Calculated properties

the reaction IrF6(g) + 3 HCHO(g) → Ir(s) + 3 CO(g) + 6 HF(g)
functional: ωB97M-V with measured sublimation enthalpies
remark: this method missed its lab check
reaction enthalpy at 298 K: -7.40 eV

amorphous InZnO_x (In/Zn = 5/1), In atom (bonded to 6 O at 2.10 to 2.36 Å), defect-free, quenched sample 1
functional: r2SCAN with semicore states
remark: such values missed their lab check, which had only other elements; a learned potential made the glass
¹¹⁵In NQCC (C_Q): 209 MHz

substitutional N at the O site in a-InGaZnO with In:Ga:Zn = 1:3:2, at an O site originally bonded to Ga at 1.87 Å, Ga at 1.87 Å, Ga at 1.88 Å
functional: DFT-HSE06
remark: a learned potential made the glass; not checked against measurements, and a related check on crystals missed; one site in one model
charge-state transition level (+/−) referenced to the VBM: 1.51 eV

α-AlF3 (R-3c), interstitial Cl
functional: DD-RSH-CAM
remark: a lower state may be missing; the carriers may be the host's own; a charge may not be stable; the host's gap may be too wide; the guest may have taken a host atom's site; this method missed its lab check
charge-state transition level (3+/+) referenced to the VBM: 4.24 eV
charge-state transition level (3+/+) under the CBM: 11.27 eV

amorphous InGaZnO4 of low density (4.75 g/cm³), O atom (bonded to 1 Ga and 2 Zn; 3.40 Å from the defect) at an O vacancy holding one H (charge -1; as H on metal; the missing O was bonded to 1 In and 2 Ga; nearest metals Ga at 1.6 Å, Ga at 1.8 Å, In at 2.3 Å, Zn at 3.2 Å and Zn at 3.2 Å)
functional: DFT-r2SCAN
remark: such values missed their lab check; a learned potential made the glass; metals trap two of the electrons, and in HSE06 such forms are almost never as stable as charge +1
C_Q (e²qQ/h) of ¹⁷O: 5.08 MHz
EFG tensor asymmetry: 0.09

the gas-phase reaction AgCl(CO) → AgCl + CO
functional: a collision-limit estimate on r2SCAN-D4//PBE0-D3(BJ)
remark: not checked against measurements
log10 k<sub>∞</sub> (s⁻¹), upper bound, 200 °C: 2.4
log10 k<sub>∞</sub> (s⁻¹), upper bound, 300 °C: 5.0
log10 k<sub>∞</sub> (s⁻¹), upper bound, 400 °C: 6.8

single Pd atom on free-standing 1H-MoS<sub>2</sub> monolayer with a double O_S substitution at one S column, at the transition state for passing through
functional: r2SCAN+rVV10
deformation energy of the sheet: 6.84 eV

amorphous SiO<sub>2</sub> (OH/Si = 1/6, modeled as Si<sub>36</sub>O<sub>75</sub>H<sub>6</sub>), reaction Si-OH + H2O → Si-OH + H2O of one molecule with one Si-OH bond, at one 1.62 Å bond picked as typical, with the attacked Si bonded to 4 O, and the leaving O to 1 H and 1 Si at an angle of 118° to the bond
functional: r2SCAN+rVV10
remark: this method missed its lab check on reaction energies; the glass is a bond-switching model; an exchange, so it measures only a rearrangement of the glass
Gibbs energy of reaction Δ<sub>r</sub>G (25 °C, by-product as a free gas, all partial pressures 1 bar): 0.00 eV
Gibbs energy of reaction Δ<sub>r</sub>G (400 °C, by-product as a free gas, all partial pressures 1 bar): -0.01 eV
Gibbs energy of reaction Δ<sub>r</sub>G (900 °C, by-product as a free gas, all partial pressures 1 bar): -0.01 eV

free-standing (100) film of 3 cation layers cut from body-centred tetragonal (P42/mnm) ZnO, indexed on a 5.5 × 5.5 × 3.3 Å cell, bare
functional: r2SCAN+rVV10
remark: not checked against measurements
eff. coordination no., cation layer 1 from the surface, avg. of both faces: 3.4
eff. coordination no., cation layer 2 from the surface, avg. of both faces: 3.9

C + Sc system (two neutral atoms in free space), lowest electronic state found, relative to the separate atoms
functional: scalar-relativistic MP2
remark: not checked against measurements
interaction energy at a separation of 1.4 Å: -0.735 eV
interaction energy at a separation of 1.5 Å: -2.019 eV

amorphous InGaO_x (In/Ga = 1/2), Ga atom (bonded to 4 O; to 5 O without the defect; 2.19 Å from the defect) at an O vacancy (charge 0; the missing O was bonded to 2 In and 2 Ga; nearest metals Ga at 1.8 Å, In at 1.8 Å, Ga at 2.2 Å, In at 2.8 Å and Ga at 3.5 Å)
functional: HSE06 on r2SCAN geometries
remark: such values missed their lab check; a learned potential made the glass; includes a lasting rearrangement of the glass; the sign means little, as η is near 1
quadrupole interaction constant C_Q of the ⁷¹Ga nucleus: 14.6 MHz

O vacancy holding one H in amorphous In-Zn oxide (In:Zn = 1:1), mean over sites
functional: HSE06 (relaxed in HSE06)
remark: a learned potential made the glass; not checked against measurements; leaves out levels buried in the valence band, so may be too shallow; some of its traps are shallow in r2SCAN, and may ionise in a larger cell
occupied KS defect level relative to the CBM, charge state -1: -0.52 eV